- Ir₅Re (#65), +3% (001) biaxial strain: r2SCAN density of states N(E) averaged over approximately EF ± 0.2 eV 0.773 states/eV per atom, strain energy Es 49.68 meV atom⁻¹, average in-plane normal stress (+ tensile, − compressive) 17.64 GPa
- Pt (#139): WC density of states N(E) averaged over approximately EF ± 0.2 eV 1.139 states/eV per atom, average vF 6.464 10⁵ m/s
- Sc2RuNi (Fm-3m): HSE06 density of states N(E) averaged over approximately EF ± 0.2 eV 0.283 states/eV per atom, average vF 5.643 10⁵ m/s
- CHf₂In (#166): r2SCAN+rVV10 density of states N(E) averaged over approximately EF ± 0.2 eV 0.213 states/eV per atom, average vF 6.936 10⁵ m/s
- CuMgZn (#74): HSE06 density of states N(E) averaged over approximately EF ± 0.2 eV 0.223 states/eV per atom
- CoGe₂IrLu (#119), in the LaCoIrGe₂ lattice: PBEsol+SOC density of states N(E) averaged over approximately EF ± 0.2 eV 0.494 states/eV per atom
- WC-type SeZr: TM density of states N(E) averaged over approximately EF ± 0.2 eV 0.103 states/eV per atom
- MoRu₂W (#47): optPBE-vdW density of states N(E) averaged over approximately EF ± 0.2 eV 1.095 states/eV per atom, average vF 4.678 10⁵ m/s, GH 120.0 GPa, VRH-averaged elastic modulus E 315.7 GPa, Voigt-Reuss-Hill Poisson ratio ν_VRH 0.316, longitudinal wave velocity of the polycrystalline aggregate 5.786 km s⁻¹
- CdMg₂PtSr (#107): OFR2 density of states N(E) averaged over approximately EF ± 0.2 eV 0.492 states/eV per atom
- SiZn₃ (#65): PBEsol density of states N(E) averaged over approximately EF ± 0.2 eV 0.275 states/eV per atom, average vF 13.30 10⁵ m/s, GH 19.14 GPa, VRH-averaged elastic modulus E 53.64 GPa, direction-averaged ωp 11.18 eV, direction-averaged ρλ 6.202 10⁻¹⁶ Ω m²
- AuHfTi (#164), in the TiNbAu lattice: LDA density of states N(E) averaged over approximately EF ± 0.2 eV 1.005 states/eV per atom
- InSn2 (I4/mmm): r2SCAN+SOC density of states N(E) averaged over approximately EF ± 0.2 eV 0.463 states/eV per atom, average vF 11.50 10⁵ m/s
- AsFe₅Si (#123): PBEsol+SOC density of states N(E) averaged over approximately EF ± 0.2 eV 1.112 states/eV per atom, largest atomic spin magnetic moment 2.257 μB, maximum absolute m_orb over all atomic sites 0.054 μB
- Al₄Ge₂Sc₃ (#189), in the Y₃Al₄Ge₂ lattice: PBEsol density of states N(E) averaged over approximately EF ± 0.2 eV 0.584 states/eV per atom
- AgSn (#51), in the AgAl lattice: LDA (VWN) density of states N(E) averaged over approximately EF ± 0.2 eV 0.307 states/eV per atom, average vF 10.72 10⁵ m/s
- AsPdSr (#194): PBEsol density of states N(E) averaged over approximately EF ± 0.2 eV 0.712 states/eV per atom
- anti-CdCl2-type CY₂, sheared by +4.5% between the [112̄0] and [11̄00] axes: PBEsol density of states N(E) averaged over approximately EF ± 0.2 eV 0.901 states/eV per atom, average vF 2.333 10⁵ m/s, strain energy Es 6.210 meV atom⁻¹, shear stress τ 2.071 GPa
- BCo (#63), sheared by +3.38% between the [010] and [100] axes: LDA density of states N(E) averaged over approximately EF ± 0.2 eV 0.353 states/eV per atom, average vF 3.203 10⁵ m/s
- Y3ZnAl2 (P4/mmm): r2SCAN density of states N(E) averaged over approximately EF ± 0.2 eV 0.450 states/eV per atom, direction-averaged ωp 3.329 eV, ħω_p,ab 3.534 eV, Drude plasma energy ħω_p along the c axis 2.874 eV, direction-averaged ρλ 22.99 10⁻¹⁶ Ω m², in-plane ρλ product 20.28 10⁻¹⁶ Ω m²
- V₄WZr (#216), pressurized to 6 GPa: PBEsol density of states N(E) averaged over approximately EF ± 0.2 eV 1.383 states/eV per atom
- In₃Nb (#139): PBEsol density of states N(E) averaged over approximately EF ± 0.2 eV 0.223 states/eV per atom, average vF 2.984 10⁵ m/s, GH 61.62 GPa, VRH-averaged elastic modulus E 154.6 GPa, elastic tensor component C11 176.5 GPa, elastic tensor component C12 94.64 GPa
- TiMoSiGe (Pmm2): HSE06 density of states N(E) averaged over approximately EF ± 0.2 eV 0.398 states/eV per atom
- Ge₄HfTi (#38): LDA (VWN) density of states N(E) averaged over approximately EF ± 0.2 eV 0.338 states/eV per atom
- GaMg₄Pt₂Si (#187): r2SCAN density of states N(E) averaged over approximately EF ± 0.2 eV 0.145 states/eV per atom